Formula  Case  Theory  Remark  Position of the +4/+3 defect level above the bixbyite In2O3 valence band maximum [eV]  Position of the +3/+2 defect level above the bixbyite In2O3 valence band maximum [eV]
V_O + 2H near the interface of a-Al2O3 on bixbyite In2O3(001)  4.7 Å into the bixbyite In2O3 from interface 1  r²SCAN  one site in one model; a metastable level in HSE06; the passivant doesn't stay bonded at the defect; the same calculation in HSE06 missed its lab check  1.63  0.80